crystal; space group; system; functional; remark; result
monoclinic HfO2; -; carbon interstitial defect (C_{i}), overall spin moment 1 μB when the defect charge is +1, 0 μB when it is 0; HISS; such values missed their lab check; "Franck–Condon energy E_FC in final charge state +1, from the ground-state geometry of initial charge state 0 1.60 eV; Huang–Rhys factor in charge state +1, starting from the geometry of charge state 0 40; effective vibrational quantum ħΩ at charge +1 along the generalized coordinate Q between charge states +1 and 0 36 meV; Franck–Condon energy E_FC in final charge state 0, from the ground-state geometry of initial charge state +1 1.67 eV; Huang–Rhys factor in charge state 0, starting from the geometry of charge state +1 34; effective vibrational quantum ħΩ at charge 0 along the generalized coordinate Q between charge states +1 and 0 46 meV"
β-Si3N4; P63/m; silicon-site titanium (Ti_{Si}), overall spin moment 0 μB when the defect charge is 0, 1 μB when it is -1; HSE06; such values missed their lab check; "Franck–Condon energy E_FC in final charge state 0, from the ground-state geometry of initial charge state -1 0.78 eV; Huang–Rhys factor in charge state 0, starting from the geometry of charge state -1 10; effective vibrational quantum ħΩ at charge 0 along the generalized coordinate Q between charge states 0 and -1 67 meV; Franck–Condon energy E_FC in final charge state -1, from the ground-state geometry of initial charge state 0 0.76 eV; Huang–Rhys factor in charge state -1, starting from the geometry of charge state 0 10; effective vibrational quantum ħΩ at charge -1 along the generalized coordinate Q between charge states 0 and -1 64 meV"